DFT results

Co4Fe5Ge3O16 in Cm by r2SCAN+U (remark: the magnetic order is undecided) → energy of the lowest non-ferromagnetic order relative to the ferromagnetic state -28 meV per magnetic atom
NaNi3O6 in Cm by r2SCAN → E_form -1.2 eV per atom
CoMnRb2S4 in C2 by r2SCAN → volumetric mass density 3.22 g/cm3, ΔE vs. competing phases -2 meV atom⁻¹, E_coh per atom 3.68 eV per atom
Cl2Mn in I-42d by r2SCAN → theoretical E_gap 4.0 eV
delafossite CuCoO2 in R-3m by PBE → modulus of rigidity (G) 69 GPa, modulus of elasticity in tension 183 GPa
B3HgO5 in P-1 by r2SCAN+rVV10 → theoretical E_gap 2.9 eV
F5ScZn in I41md by PBE → theoretical E_gap 4.2 eV
Li6Rh3Si in P-6m2 by PBE → theoretical E_gap 0.0 eV
Fe8Co7Rh3 in P4/mbm by r2SCAN → net magnetization 2.2 μ_B/atom
BaFMgSb in P4/nmm by r2SCAN → volumetric mass density 4.81 g/cm3, ΔE vs. competing phases -29 meV atom⁻¹, E_coh per atom 4.00 eV per atom
H6LiMnTi in F-43m by PBEsol → E_form -0.4 eV per atom
SrTh2GeSe3 in Cc by r2SCAN+rVV10 → volumetric mass density 7.85 g/cm3, ΔE vs. competing phases 128 meV atom⁻¹, E_coh per atom 5.55 eV per atom
Sr2HfTiO6 in P4/mbm by r2SCAN → V/N 13 Å3/atom
AsRuTi in Ima2 by r2SCAN → E_form -0.8 eV per atom
GeLiMgSe3 in P-31m by HSEsol → theoretical direct band gap 2.62 eV, volumetric mass density 4.44 g/cm3
Cl3CrK in Pnma by r2SCAN → largest atomic magnetic moment 3.47 Bohr magnetons, volume magnetization μ_0M 0.38 T, unsigned degree of spin polarisation at E_F 100 %, energy of the lowest non-ferromagnetic order relative to the ferromagnetic state 7.8 meV per magnetic atom